Computed values

[HSE06 (partly with r2SCAN force constants) + T-matrix and Boltzmann transport] beta-gallium oxide [No. 12], sulfur at the oxygen position, threefold O site, two Ga_oct neighbors, charge +2, off-center S, free-carrier scattering neglected, directional average (remark: the same calculation in r2SCAN missed its lab check on dopants that give free carriers; the defect's scattering is probably a little low): n_defect for a 10% reduction in κ_L at 300 K = 4.2e+19 per cm³, n_defect for a 50% reduction in κ_L at 300 K = 7.1e+20 per cm³
[HSE06 (partly with r2SCAN force constants) + T-matrix and Boltzmann transport] 3C-SiC [F-43m], Cu on C's site, neutral, 3 unpaired electrons (remark: the same calculation in r2SCAN missed its lab check; leaves out scattering by the defect's spin or reorientation; may not be converged in the phonon mesh; from a small supercell, whose images affect the defect strongly): n_defect for a 10% reduction in κ_L at 300 K = 2.2e+18 per cm³, n_defect for a 50% reduction in κ_L at 300 K = 5.2e+19 per cm³
[HSE06 (partly with r2SCAN force constants) + T-matrix and Boltzmann transport] silicon, copper interstitial, zero net charge, N↑ − N↓ = 1 (remark: the same calculation in r2SCAN missed its lab check; leaves out scattering by the defect's spin or reorientation): n_defect for a 10% reduction in κ_L at 300 K = 3.8e+18 per cm³, n_defect for a 50% reduction in κ_L at 300 K = 9.2e+19 per cm³
[HSE06 (partly with r2SCAN force constants) + T-matrix and Boltzmann transport] aluminum arsenide, fluorine interstitial, defect charge -1, carrier-phonon scattering not included (remark: the same calculation in r2SCAN missed its lab check on dopants that give free carriers; the defect's scattering is probably a little low): n_defect for a 10% reduction in κ_L at 300 K = 5.1e+18 per cm³, n_defect for a 50% reduction in κ_L at 300 K = 7.2e+19 per cm³
[HSE06 (partly with r2SCAN force constants) + T-matrix and Boltzmann transport] germanium, phosphorus interstitial, defect charge -1, carrier-phonon scattering not included (remark: the same calculation in r2SCAN missed its lab check on dopants that give free carriers; rough, as its electronic state depends on the k-points; rough, as an atom is too loosely held to be harmonic): n_defect for a 10% reduction in κ_L at 300 K = 8.1e+18 per cm³, n_defect for a 50% reduction in κ_L at 300 K = 1.7e+20 per cm³
[HSE06 (partly with r2SCAN force constants) + T-matrix and Boltzmann transport] zinc-blende boron nitride, lanthanum at the boron position, defect charge +2, carrier-phonon scattering not included (remark: the same calculation in r2SCAN missed its lab check on dopants that give free carriers; the defect's scattering is probably a little low; from a small supercell, whose images affect the defect strongly): n_defect for a 10% reduction in κ_L at 300 K = 1.8e+18 per cm³, n_defect for a 50% reduction in κ_L at 300 K = 3.2e+19 per cm³
[r2SCAN + T-matrix and Boltzmann transport] alpha-Al2O3 [R-3c], H on O's site, charge -2, 1 unpaired electron, H relaxed off the site, like an interstitial beside a vacancy, no free-carrier scattering, averaged over directions (remark: this method missed its lab check on dopants that give free carriers; the defect's scattering is probably a little low; leaves out scattering by the defect's spin or reorientation): n_defect for a 10% reduction in κ_L at 300 K = 1.5e+19 per cm³, n_defect for a 50% reduction in κ_L at 300 K = 2.2e+20 per cm³
[HSE06 (partly with r2SCAN force constants) + T-matrix and Boltzmann transport] zinc selenide, vacancy on the Se sublattice, defect charge +2, carrier-phonon scattering not included (remark: the same calculation in r2SCAN missed its lab check on dopants that give free carriers; the defect's scattering is probably a little low; a lower structure may have been missed; this charge state may not be the stable one): n_defect for a 10% reduction in κ_L at 300 K = 8.1e+18 per cm³, n_defect for a 50% reduction in κ_L at 300 K = 1.1e+20 per cm³
[HSE06 (partly with r2SCAN force constants) + T-matrix and Boltzmann transport] zinc telluride, arsenic at the zinc position, defect charge +1, carrier-phonon scattering not included (remark: the same calculation in r2SCAN missed its lab check on dopants that give free carriers; the defect's scattering is probably a little low; from a small supercell, whose images affect the defect strongly): n_defect for a 10% reduction in κ_L at 300 K = 3.4e+18 per cm³, n_defect for a 50% reduction in κ_L at 300 K = 7.5e+19 per cm³
[PBEsol (partly with r2SCAN force constants) + T-matrix and Boltzmann transport] cassiterite (tin dioxide), iron at the tin position, defects with charge -1 and 5 unpaired electrons, no phonon scattering by free carriers, mean over crystal directions (remark: the same calculation in r2SCAN missed its lab check on dopants that give free carriers; the defect's scattering is probably a little low; leaves out scattering by the defect's spin or reorientation): n_defect for a 10% reduction in κ_L at 300 K = 1.3e+20 per cm³
[HSE06 (partly with r2SCAN force constants) + T-matrix and Boltzmann transport] bixbyite In2O3 [Ia-3], Au on In's site, S6-symmetric In site, neutral (remark: the same calculation in r2SCAN missed its lab check): n_defect for a 10% reduction in κ_L at 300 K = 9.2e+19 per cm³
[PBEsol (partly with r2SCAN force constants) + T-matrix and Boltzmann transport] zinc-blende aluminum phosphide, tantalum at the aluminum position, defect charge +2, carrier-phonon scattering not included (remark: the same calculation in r2SCAN missed its lab check on dopants that give free carriers; the defect's scattering is probably a little low; from a small supercell, whose images affect the defect strongly): n_defect for a 10% reduction in κ_L at 300 K = 1.2e+18 per cm³, n_defect for a 50% reduction in κ_L at 300 K = 3.4e+19 per cm³
[r2SCAN + T-matrix and Boltzmann transport] zinc-blende boron phosphide, nickel at the boron position, defect charge +1, carrier-phonon scattering not included (remark: this method missed its lab check on dopants that give free carriers; rough, as its electronic state depends on the k-points): n_defect for a 10% reduction in κ_L at 300 K = 6.4e+17 per cm³, n_defect for a 50% reduction in κ_L at 300 K = 1.5e+19 per cm³